Computed values

Ga3PAs2 (space group Imm2, orthorhombic), (010)-oriented surface, 6.0 Å slab / DFT-LDA / valence band maximum below the vacuum level 5.3 eV